Computed values

* third intermediate in the aqueous cleavage of the Si-N bond of Si(NH2)2F-NHSiH3 (a cluster model of silicon nitride) by water (helped by acetic acid), 3 further explicit waters, etchant at 1 mol/L, associative path; at this point: adduct: B3LYP-D4/C-PCM internuclear distance of the scissile Si–N bond to the leaving group 1.943 Å, Si–O distance to the incoming group 1.639 Å, bond angle between the newly attached and departing groups 94 deg